Q: What does PBE give for Al2O3 [#148] (biaxial ε∥ = -4.5%, (0001) plane)?
A: The strain energy is 69.65 meV per atom and the mean in-plane normal stress in the tension-positive convention is -28.54 GPa.

Q: What does PBE give for Y2Pt2AsSb [#160]?
A: The atomic volume is 23.2 Å3/atom.

Q: What does PBEsol give for L10 CoNi?
A: The atomic volume is 10.4 Å3/atom.

Q: What does MACE-MPA-0 (machine-learned potential) give for Sr2HfRuO6 [#87] (biaxial ε∥ = +1%, (001) plane)?
A: The strain energy is 2.100 meV per atom and the mean in-plane normal stress in the tension-positive convention is 2.525 GPa.

Task: estimate the HSE06@PBE result for CsCaBr3 [#194].
Answer: calculated VBM–CBM gap 5.64 eV

Q: What does PET-MAD-S 1.6 (machine-learned potential) give for Hf4AlN3 [P63/mmc]?
A: The C44 is 151.0 GPa.

Task: estimate the PET-MAD-S 1.6 (machine-learned potential) result for HfGe3Si2N8 [C2].
Answer: Voigt–Reuss–Hill shear modulus 90.61 GPa and modulus of elasticity (Hill average) 231.9 GPa

Q: What does vdW-DF-cx give for ZrTi2VC4 [Pmmm] (-2.4% biaxial strain in the (001) plane)?
A: The atomic volume is 10.1 Å3/atom.

Q: What does PBEsol give for GeC5 [#156] (under biaxial strain of +2.4% in the (0001) plane, other dimensions fixed)?
A: The average distance from each atom to its closest neighbor is 1.603 Å, the minimum first-shell distance around C is 1.509 Å and the largest C–ligand distance in the first coordination shell is 1.718 Å.

Q: What does PET-OMAD-S (machine-learned potential) give for Hf3Zr3WN7 [I4mm] (remark: without LO-TO splitting)?
A: The highest phonon wavenumber at q = 0 (without LO–TO splitting) is 618 cm-1.

Task: estimate the PBEsol result for Cd3SeTe2 [#119].
Answer: calculated VBM–CBM gap 0.48 eV

Task: estimate the r2SCAN result for Zr2TiMoN4 [I-4m2] (+2% biaxial strain in the (001) plane).
Answer: density of states within about 0.2 eV of the Fermi energy 0.562 states/eV per atom, strain energy 16.41 meV per atom and mean in-plane normal stress in the tension-positive convention 11.38 GPa